DFT results

We ran PBE+D3(BJ) on Mo2S3Se (space group P-3m1, no. 164) and found that its volume is 17.9 Å³ per atom.